Simulation summary

* aluminum nitride (AlN), interstitial carbon (C<sub>i</sub>), total spin moment of 1 μB in the -1 charge state and 0 μB in the -2 charge state, with a metastable structure in the -1 charge state: HSE06 (remark: such barriers missed their lab check, and real ones can be far lower) classical barrier for electron capture at charge state -1 (configuration-coordinate diagram) 0.04 eV, activation barrier for capture of an electron at charge -1, Marcus model 0.03 eV
* 4H-SiC (P63mc), Re on Si's site, on the quasi-cubic site of Si, net spin 2 μB at charge +1 and 1 μB at charge 0: r2SCAN (remark: such barriers missed their lab check, and real ones can be far lower) classical barrier for electron capture at charge state +1 (configuration-coordinate diagram) 0.74 eV, activation barrier for capture of an electron at charge +1, Marcus model 0.42 eV, classical hole capture barrier at charge 0 from the configuration coordinate diagram 1.59 eV, Marcus barrier height for hole trapping at the defect with charge 0 1.95 eV
* ordered Hf<sub>0.5</sub>Zr<sub>0.5</sub>O<sub>2</sub> (Pc, monoclinic), manganese replacing hafnium (Mn<sub>Hf</sub>), spin state with total moment 4 μB for defect charge -1 and 5 μB for defect charge -2: HISS (remark: such barriers missed their lab check, and real ones can be far lower) classical barrier for electron capture at charge state -1 (configuration-coordinate diagram) 0.46 eV, activation barrier for capture of an electron at charge -1, Marcus model 0.50 eV
* β-silicon nitride, silver replacing silicon (Ag<sub>Si</sub>), spin state with total moment 3 μB for defect charge 0 and 2 μB for defect charge -1: HSE06 (remark: from an extrapolated curve; such barriers missed their lab check, and real ones can be far lower) classical hole capture barrier at charge -1 from the configuration coordinate diagram 0.07 eV
* gallium nitride (GaN), boron–vacancy defect pair (B<sub>Ga</sub>–V<sub>Ga</sub>), total spin moment of 3 μB in the 0 charge state and 2 μB in the -1 charge state, with a metastable structure in the -1 charge state: DD-r2SCAN (remark: the spin is unsure; the carrier changes its orbital on the way; from an extrapolated curve; such barriers missed their lab check, and real ones can be far lower) classical barrier for electron capture at charge state 0 (configuration-coordinate diagram) 0.78 eV
* monoclinic hafnium oxide, vanadium replacing hafnium, spin state with total moment 1 μB for defect charge +2 and 0 μB for defect charge +1: r2SCAN (remark: the same atoms are lower as another defect; one charge would lose its carrier to a band; the host also self-traps holes; from an extrapolated curve; such barriers missed their lab check, and real ones can be far lower) classical hole capture barrier at charge +1 from the configuration coordinate diagram 0.40 eV, Marcus barrier height for hole trapping at the defect with charge +1 0.40 eV
* monoclinic ZrO2 (P21/c), vacancy of Zr, net spin 1 μB at charge -3 and 0 μB at charge -4: HSE06 (remark: one charge is never the lowest (negative U); the carrier changes its orbital on the way; such barriers missed their lab check, and real ones can be far lower) classical barrier for electron capture at charge state -3 (configuration-coordinate diagram) 0.51 eV, activation barrier for capture of an electron at charge -3, Marcus model 0.69 eV
* diamond-cubic Ge (Fd-3m), Re on Ge's site, net spin 1 μB at charge 0 and 0 μB at charge -1: HISS (remark: such barriers missed their lab check, and real ones can be far lower) classical barrier for electron capture at charge state 0 (configuration-coordinate diagram) 1.94 eV, activation barrier for capture of an electron at charge 0, Marcus model 2.18 eV, classical hole capture barrier at charge -1 from the configuration coordinate diagram 0.39 eV, Marcus barrier height for hole trapping at the defect with charge -1 0.34 eV
* zircon-type hafnium silicate, vacancy on the silicon sublattice (V<sub>Si</sub>), total spin moment of 1 μB in the -1 charge state and 2 μB in the -2 charge state, with a metastable structure in the -2 charge state: r2SCAN (remark: one charge is never the lowest (negative U); a lower electronic state was found; such barriers missed their lab check, and real ones can be far lower) classical barrier for electron capture at charge state -1 (configuration-coordinate diagram) 0.01 eV, activation barrier for capture of an electron at charge -1, Marcus model 0.01 eV
* diamond (carbon), substitutional fluorine (F<sub>C</sub>), spin state with total moment 1 μB for defect charge +2 and 0 μB for defect charge +1: DD-r2SCAN (remark: may be a broken-symmetry spin state; such barriers missed their lab check, and real ones can be far lower) classical hole capture barrier at charge +1 from the configuration coordinate diagram 0.01 eV, Marcus barrier height for hole trapping at the defect with charge +1 0.00 eV
* beta-Ga$_2$O$_3$ (C2/m), Tc-on-Ga substitution, on the Ga site with 6 O neighbours at a mean 2.00 Å, net spin 1 μB at charge +3 and 2 μB at charge +2, in a metastable form at charge +3: HISS (remark: the host also self-traps holes; such barriers missed their lab check, and real ones can be far lower) classical hole capture barrier at charge +2 from the configuration coordinate diagram 0.11 eV, Marcus barrier height for hole trapping at the defect with charge +2 0.11 eV
* diamond cubic Si (Fd-3m), Pt on Si's site next to Sn on Si's site, net spin 0 μB at charge +2 and 1 μB at charge +1: HISS (remark: the carrier changes its orbital on the way; from an extrapolated curve; such barriers missed their lab check, and real ones can be far lower) classical barrier for electron capture at charge state +2 (configuration-coordinate diagram) 2.20 eV
* α-quartz silica, beryllium replacing silicon (Be<sub>Si</sub>), spin state with total moment 1 μB for defect charge -1 and 0 μB for defect charge -2: HISS (remark: the carrier changes its orbital on the way; such barriers missed their lab check, and real ones can be far lower) classical barrier for electron capture at charge state -1 (configuration-coordinate diagram) 1.16 eV, activation barrier for capture of an electron at charge -1, Marcus model 1.80 eV, Marcus barrier height for hole trapping at the defect with charge -2 0.92 eV
* InGaZnO4 (P2/m), Si on Ga's site next to a vacancy of O, with its cations ordered, on the O site with 1 Ga + 3 In neighbours at a mean 2.15 Å, net spin 1 μB at charge +2 and 0 μB at charge +1, in a metastable form at charge +1: DD-r2SCAN (remark: one charge is never the lowest (negative U); the pair isn't bound at some charges; from an extrapolated curve; such barriers missed their lab check, and real ones can be far lower) classical barrier for electron capture at charge state +2 (configuration-coordinate diagram) 0.00 eV
* sinoite (disilicon dinitride oxide), interstitial hydrogen (H<sub>i</sub>), spin state with total moment 0 μB for defect charge +1 and 1 μB for defect charge 0: r2SCAN (remark: a lower electronic state was found; one charge is never the lowest (negative U); one vibration describes it poorly; from an extrapolated curve; such barriers missed their lab check, and real ones can be far lower) classical barrier for electron capture at charge state +1 (configuration-coordinate diagram) 0.21 eV, activation barrier for capture of an electron at charge +1, Marcus model 0.18 eV, Marcus barrier height for hole trapping at the defect with charge 0 0.00 eV
* alpha-alumina (R-3c, rhombohedral), vacancy on the aluminum sublattice (V<sub>Al</sub>), spin state with total moment 3 μB for defect charge 0 and 2 μB for defect charge -1: HISS (remark: the spin is unsure; the carrier changes its orbital on the way; from an extrapolated curve; such barriers missed their lab check, and real ones can be far lower) classical hole capture barrier at charge -1 from the configuration coordinate diagram 0.05 eV
* zinc oxide (ZnO), vacancy on the oxygen sublattice (V<sub>O</sub>), spin state with total moment 0 μB for defect charge +2 and 1 μB for defect charge +1: r2SCAN (remark: one charge is never the lowest (negative U); such barriers missed their lab check, and real ones can be far lower) classical hole capture barrier at charge +1 from the configuration coordinate diagram 0.00 eV
* bixbyite indium oxide, vacancy on the indium sublattice (V<sub>In</sub>), 6-coordinate In site, mean In–O bond length 2.19 Å, spin-only moments 1 μB (charge 0) and 0 μB (charge -1): HSE06 (remark: one charge is never the lowest (negative U); a lower electronic state was found; the host also self-traps holes; from an extrapolated curve; such barriers missed their lab check, and real ones can be far lower) classical hole capture barrier at charge -1 from the configuration coordinate diagram 0.12 eV
* zincblende Si<sub>0.5</sub>Ge<sub>0.5</sub>, interstitial boron (B<sub>i</sub>), ordered alloy, total magnetic moment 0 μB for q = +1 and 1 μB for q = 0, metastable configuration for q = +1: HISS (remark: one charge is never the lowest (negative U); from an extrapolated curve; such barriers missed their lab check, and real ones can be far lower) classical hole capture barrier at charge 0 from the configuration coordinate diagram 0.27 eV
* A-lanthanum oxide, manganese replacing lanthanum (Mn<sub>La</sub>), total spin moment of 3 μB in the +1 charge state and 4 μB in the 0 charge state, with a metastable structure in the +1 charge state: r2SCAN (remark: one charge is never the lowest (negative U); may be a broken-symmetry spin state; one vibration describes it poorly; such barriers missed their lab check, and real ones can be far lower) classical barrier for electron capture at charge state +1 (configuration-coordinate diagram) 0.71 eV